Computed values

## Ge3Mn5 [P6_3/mcm, no. 193]
DFT (r2SCAN) results
mass per unit volume: 7.30 g/cm^3
signed distance to the hull of all other phases (positive above): -32 meV atom⁻¹
cohesion energy: 3.67 eV per atom
D(EF): 0.41 per eV per atom

## HoPd5Al2 [I4/mmm]
DFT (r2SCAN) results
mass per unit volume: 10.02 g/cm^3
signed distance to the hull of all other phases (positive above): -47 meV atom⁻¹
D(EF): 0.23 per eV per atom

## HfNZr2 [C222_1, no. 20]
DFT (r2SCAN) results
mass per unit volume: 8.64 g/cm^3
signed distance to the hull of all other phases (positive above): 2 meV atom⁻¹
cohesion energy: 6.68 eV per atom
D(EF): 0.34 per eV per atom

## FeGe2Mn3 [Ibam, no. 72]
DFT (r2SCAN) results
mass per unit volume: 6.95 g/cm^3
signed distance to the hull of all other phases (positive above): 8 meV atom⁻¹
cohesion energy: 3.85 eV per atom
D(EF): 0.70 per eV per atom

## Ag2MgSr [P6_3/mmc, no. 194]
MS2 results
mass per unit volume: 5.30 g/cm^3
D(EF): 0.47 per eV per atom

## B-type scandium oxide [C2/m, no. 12]
DFT (r2SCAN) results
mass per unit volume: 4.14 g/cm^3
signed distance to the hull of all other phases (positive above): 66 meV atom⁻¹
cohesion energy: 7.11 eV per atom
measured: density 4.163 g/cm³ (monoclinic); Sc2O3 (Ia-3): cohesive energy 7.07 eV per atom (heats of formation)

## Bi2S2Se [Pnma, no. 62]
r²SCAN+D4 results
mass per unit volume: 6.92 g/cm^3
signed distance to the hull of all other phases (positive above): 13 meV atom⁻¹

## ThSiTe [I4/mmm]
r²SCAN+rVV10 results
mass per unit volume: 8.08 g/cm^3
signed distance to the hull of all other phases (positive above): 30 meV atom⁻¹
cohesion energy: 5.58 eV per atom
D(EF): 0.20 per eV per atom
measured: ThSiTe (tetragonal, P4/nmm): density 7.97 g/cm³ (powder, directly measured)

## monocalcium aluminate (CaAl2O4) [P2_1/m, no. 11]
DFT (r2SCAN) results
mass per unit volume: 3.63 g/cm^3
signed distance to the hull of all other phases (positive above): -11 meV atom⁻¹
cohesion energy: 6.27 eV per atom
measured: CaAl2O4 (P21/c): density 2.98 g/cm³

## SrGa2Si2O8 [Pnma]
DFT (r2SCAN) results
mass per unit volume: 3.76 g/cm^3
signed distance to the hull of all other phases (positive above): 20 meV atom⁻¹
cohesion energy: 5.80 eV per atom

## Co3Fe3Si2 [R3m, no. 160]
DFT (r2SCAN) results
mass per unit volume: 7.66 g/cm^3
signed distance to the hull of all other phases (positive above): -2 meV atom⁻¹
cohesion energy: 5.07 eV per atom
D(EF): 0.18 per eV per atom

## BiFS2Sr [P4/nmm, no. 129]
r²SCAN+rVV10 results
mass per unit volume: 5.58 g/cm^3
signed distance to the hull of all other phases (positive above): -6 meV atom⁻¹
cohesion energy: 4.33 eV per atom

## Ga4ScV2 [I4/mmm, no. 139]
DFT (r2SCAN) results
mass per unit volume: 6.45 g/cm^3
signed distance to the hull of all other phases (positive above): -66 meV atom⁻¹
cohesion energy: 4.04 eV per atom
D(EF): 0.42 per eV per atom

## strontium yttrium niobate (Sr2YNbO6) [P2_1/c, no. 14]
DFT (r2SCAN) results
mass per unit volume: 5.34 g/cm^3
signed distance to the hull of all other phases (positive above): -34 meV atom⁻¹
cohesion energy: 6.51 eV per atom

## iron (Fe) [Im-3m, no. 229], NSP calculation
DFT (r2SCAN) results
mass per unit volume: 9.16 g/cm^3
cohesion energy: 3.61 eV per atom
D(EF): 2.641 per eV per atom
measured: Fe (Im-3m): cohesive energy 4.2 eV per atom (sublimation energy); Fe (α, bcc, Im-3m): density 7.87 g/cm³ (298 K)

## Hf4N3 [R-3m, no. 166]
DFT (r2SCAN) results
mass per unit volume: 13.58 g/cm^3
signed distance to the hull of all other phases (positive above): 6 meV atom⁻¹
cohesion energy: 7.44 eV per atom
D(EF): 0.30 per eV per atom

## OSc3Sn [Pm-3m, no. 221]
DFT (r2SCAN) results
mass per unit volume: 5.14 g/cm^3
signed distance to the hull of all other phases (positive above): 79 meV atom⁻¹
cohesion energy: 5.25 eV per atom
D(EF): 1.03 per eV per atom

## GaNiZr [P-62m, no. 189]
DFT (r2SCAN) results
mass per unit volume: 7.82 g/cm^3
signed distance to the hull of all other phases (positive above): -45 meV atom⁻¹
cohesion energy: 5.09 eV per atom
D(EF): 0.29 per eV per atom

## Ta2Tc [I4/mmm, no. 139]
r²SCAN+rVV10 results
mass per unit volume: 15.44 g/cm^3
signed distance to the hull of all other phases (positive above): -15 meV atom⁻¹
cohesion energy: 8.16 eV per atom
D(EF): 0.33 per eV per atom

## Si2C2H3Cl5 [P-1, no. 2]
DFT (r2SCAN) results
mass per unit volume: 1.78 g/cm^3
signed distance to the hull of all other phases (positive above): 33 meV atom⁻¹
cohesion energy: 4.02 eV per atom

## CuRh2Y3 [P-3m1, no. 164]
DFT (r2SCAN) results
mass per unit volume: 7.35 g/cm^3
signed distance to the hull of all other phases (positive above): 17 meV atom⁻¹
cohesion energy: 5.19 eV per atom
D(EF): 0.47 per eV per atom

## La2AlSb4 [P-4m2]
r²SCAN+rVV10 results
mass per unit volume: 6.40 g/cm^3
signed distance to the hull of all other phases (positive above): 31 meV atom⁻¹
cohesion energy: 4.26 eV per atom
D(EF): 0.26 per eV per atom

## BaSnSi3O9 [P-6c2]
DFT (r2SCAN) results
mass per unit volume: 4.12 g/cm^3
signed distance to the hull of all other phases (positive above): -28 meV atom⁻¹
cohesion energy: 6.07 eV per atom

## Al5Ni2Zr [I4/mmm, no. 139]
DFT (r2SCAN) results
mass per unit volume: 4.93 g/cm^3
signed distance to the hull of all other phases (positive above): 3 meV atom⁻¹
cohesion energy: 4.74 eV per atom
D(EF): 0.29 per eV per atom

## Cr2GaMn3 [P4/mmm, no. 123]
DFT (r2SCAN) results
mass per unit volume: 6.52 g/cm^3
signed distance to the hull of all other phases (positive above): 57 meV atom⁻¹
cohesion energy: 3.31 eV per atom
D(EF): 0.63 per eV per atom

## Ca4OS3 [Pmn2_1, no. 31]
DFT (r2SCAN) results
mass per unit volume: 2.25 g/cm^3
signed distance to the hull of all other phases (positive above): 210 meV atom⁻¹
cohesion energy: 4.94 eV per atom

## CoNiSi4 [R-3m, no. 166]
DFT (r2SCAN) results
mass per unit volume: 5.03 g/cm^3
signed distance to the hull of all other phases (positive above): -25 meV atom⁻¹
cohesion energy: 5.10 eV per atom
D(EF): 0.17 per eV per atom

## LaMnSi2 [Cmcm, no. 63]
DFT (r2SCAN) results
mass per unit volume: 5.29 g/cm^3
signed distance to the hull of all other phases (positive above): -2 meV atom⁻¹
cohesion energy: 4.78 eV per atom
D(EF): 0.38 per eV per atom

## BaN3W [P2_1/c, no. 14]
DFT (r2SCAN) results
mass per unit volume: 7.19 g/cm^3
signed distance to the hull of all other phases (positive above): 37 meV atom⁻¹
cohesion energy: 5.67 eV per atom

## cubic zirconium trialuminide
DFT (r2SCAN) results
mass per unit volume: 4.19 g/cm^3
signed distance to the hull of all other phases (positive above): 24 meV atom⁻¹
cohesion energy: 4.62 eV per atom
D(EF): 0.42 per eV per atom
measured: ZrAl3 (tetragonal, I4/mmm): density 4.1 g/cm³

## Sr2YSbO6 [P21/c]
DFT (r2SCAN) results
mass per unit volume: 5.69 g/cm^3
signed distance to the hull of all other phases (positive above): -72 meV atom⁻¹
cohesion energy: 5.67 eV per atom

## Nb2Ni2Si3 [Cmcm, no. 63]
DFT (r2SCAN) results
mass per unit volume: 6.78 g/cm^3
signed distance to the hull of all other phases (positive above): 156 meV atom⁻¹
cohesion energy: 5.69 eV per atom
D(EF): 0.56 per eV per atom